## amorphous SiO2 surface bearing 4.1 OH groups per nm², reaction O-[C10H23Si]* + Hf(NMe2)4 → O-Hf(NMe2)3* + [C10H23Si]NMe2 (Hf(NMe2)4 = tetrakis(dimethylamido)hafnium) at a full inhibitor layer of (dimethylamino)dimethyl(octyl)silane (bound by SiMe2(nOct)(NMe2) + H* → SiC10H23* + C2H7N; 2.8 per nm²), less one molecule per cell,, in-plane cell area 1.45 nm²
HSE06-D3(BJ)//r2SCAN+rVV10 results
remark: not checked against measurements; a higher saddle may lie on the way; an unconfirmed saddle; one patch of a glass that a learned potential made; the reference layer relaxed to a lower form; the slab has a lower form
transition-state energy (relative to the separated reactants): 1.73 eV
activation barrier (from the adsorbed state): 2.58 eV

## amorphous HfO2 with 6.7 OH per nm², reaction Ge2H6 → Ge2H5* + H* (with the H going to the surface's O), 1.19 nm² cell, gas at 10 Pa
transition-state theory on rev-vdW-DF2//r2SCAN+rVV10 results
remark: this method missed its lab check on sticking probabilities; one patch of a glass that a learned potential made; other bonds change too; with estimated vibrations
log10 of the rate constant of the reaction from the adsorbed state in s⁻¹ (250 °C): 5.3

## TiN(111), with a full layer of O in the places of the next N, and H on one O in three, reaction O-H* + MoO2(acac)2 → O-MoO2(acac)* + Hacac (MoO2(acac)2 = bis(acetylacetonato)dioxomolybdenum), 1.62 nm² cell
rev-vdW-DF2//r2SCAN+rVV10 results
remark: not checked against measurements; a structure isn't fully relaxed; other bonds change too
reaction energy (from the separated reactants to the adsorbed products): -1.01 eV
desorption energy of the gaseous product: 1.02 eV